Calculated properties

* nickel(II) orthosilicate spinel, magnesium substituting for nickel (MgNi), 1 in 8: PBEsol+DMFT largest lasting magnetic moment of any d shell in the paramagnetic regime 1.877 μB, largest instantaneous d-shell magnetic moment 1.909 μB
* PtNiAgAl3 (P3m1, #156), (11-20) face, 7.2 Å film: r²SCAN (remark: doubtful) mean density of states in a window of roughly ±0.2 eV centred on EF 0.424 states/eV per atom
* Ca3Ni2Ga4 (C2/m, #12): HSE06 mean density of states in a window of roughly ±0.2 eV centred on EF 0.410 states/eV per atom
* vanadium (Im-3m, #229), bismuth at a substitutional site (Bi_V), 1 in 32: PET-OMAD-S (machine-learned potential) substitution energy 0.58 eV
* Zn2In2S5 (R3m, #160), silver substituting for zinc (AgZn) (site 1 of 2), 1 in 8: PET-OMat-S+D3(BJ) (machine-learned potential) substitution energy 1.18 eV
* AgP3O8 (C2/m): HSE06 a 7.691 Å, unit-cell parameter b 4.834 Å, c 8.260 Å, density 3.579 g/cm3, mean distance to the closest neighbouring atom 1.586 Å, cell angle beta (conventional cell) 96.56 degrees
* Hg2SnGeAs3P (P1, #1): AM05 (remark: doubtful: it includes the strain energy of another functional's geometry) energy relative to the composition-weighted average of Hg2SnGeAs4 and Hg2SnGeP4 in their I-4 forms 0.508 meV atom⁻¹
* Hf5TaC6 (C2/m, #12), (010) face, 14.6 Å film: r²SCAN surface energy γ 3.74 J/m^2
* Fr2NiO2 (I4/mmm): r2SCAN+rVV10 maximum spin magnetic moment on a single atom 1.308 μB
* SrCaPd2CuGe3 (P1, #1): rev-vdW-DF2 mean density of states in a window of roughly ±0.4 eV centred on EF 0.549 states/eV per atom
* Bi3AsTe3 (P2_1/m, #11), (010) face, 8.6 Å film: BLYP (remark: doubtful: it includes the strain energy of another functional's geometry) surface energy γ 0.01 J/m^2
* RbKCd2As2 (P-3m1, #164): MACE-MPA-0 (machine-learned potential) wavenumber of the lowest-lying optical phonon at the Brillouin zone centre (negative if imaginary) 35.92 1/cm
* TlCNS (Pbcm, #57), (010) face, 13.3 Å film: HSE06 calculated smallest valence-to-conduction band gap at the same k-point 3.151 eV
* Hf2Ni4ZnAl (P-3m1, #164), (10-10) face, 10.5 Å film: PET-OMat-S (machine-learned potential) surface energy γ 2.33 J/m^2
* TaCr2 (Fd-3m), Zr substituting for Cr, 1 in 16: MACE-MPA-0 (machine-learned potential) substitution energy 2.16 eV
* ZrSn2S4Se2 (C2/m), sheet, 1 layer: LDA CBM depth below vacuum 5.87 eV
* IrRh5Pt4 (P4/mmm, #123): r²SCAN mean density of states in a window of roughly ±0.4 eV centred on EF 1.450 states/eV per atom
* LiNbO3-type lithium tantalate: HSE06 calculated largest energy gap near the Fermi level 5.407 eV, calculated HOMO-LUMO gap 5.407 eV [experiment: band gap 4.7 eV]
* TiSi3O8 (P3, #143), neutral oxygen vacancy (VO) (site 1 of 4), 36-atom cell: WC calculated largest energy gap near the Fermi level 4.007 eV, calculated HOMO-LUMO gap 4.007 eV
* RuNi3Cu2 (P3m1, #156): PBEsol volume per atom 11.3 Å³ per atom
* IrRh6Pd (P4/mmm, #123), cobalt substituting for palladium (CoPd), 1 in 4: r²SCAN mean density of states in a window of roughly ±0.4 eV centred on EF 1.239 states/eV per atom, spin polarization ratio near the Fermi energy 0.39 %, net spin magnetisation per cell 3.13 μB, maximum spin magnetic moment on a single atom 2.191 μB
* CoAl2 (P4/mmm, #123), silicon substituting for aluminum (SiAl), 1 in 16: r²SCAN mean density of states in a window of roughly ±0.4 eV centred on EF 0.419 states/eV per atom
* TiMoS2Se2 (P3m1, #156), bromine substituting for sulfur (BrS) (next to 3 Ti), 1 in 8: r2SCAN+D3(BJ) mean density of states in a window of roughly ±0.4 eV centred on EF 0.315 states/eV per atom
* Bi3SbSi6S18 (P3, #143): PET-MAD-S 1.6 (machine-learned potential) volume per atom 26.9 Å³ per atom
* Ag2Cu3 (P42/m), neutral Ag-on-Cu antisite (next to 6 Ag and 6 Cu), 30-atom cell, Ag-rich: vdW-DF2 (remark: doubtful: it includes the strain energy of another functional's geometry) E_form 1.16 eV
* Ta3Nb2Au (Cmmm, #65): PBEsol calculated bandgap energy 0.00 eV
* Co5Pt4, (110) thin film, about 11 Å thick ({100} on the underlying cubic axes): HSE06 calculated bandgap energy 0.00 eV
* Al2GeS (I-42d, #122): PET-OMat-S (machine-learned potential) ΔHf -0.41 eV atom⁻¹
* LaPtSi2 (Cmcm, #63): rev-vdW-DF2 (remark: doubtful: it includes the strain energy of another functional's geometry) ΔHf -1.04 eV atom⁻¹
* RuIrNi2Al4 (R-3m), (11-20) surface, 10.4 Å film: PBEsol surface energy γ 1.87 J/m^2
* rutile vanadium dioxide, selenium substituting for oxygen (Se_O), 6.25% Se: r²SCAN mean density of states in a window of roughly ±0.4 eV centred on EF 0.199 states/eV per atom, spin polarization ratio near the Fermi energy 83.73 %, net spin magnetisation per cell 8 μB, maximum spin magnetic moment on a single atom 1.139 μB
* MnIr2Al4, (0001) thin film, about 13 Å thick (on the ordered crystal's own axes), with Ga for the outermost Al: PBEsol magnetic moment 0.45 Bohr magnetons per atom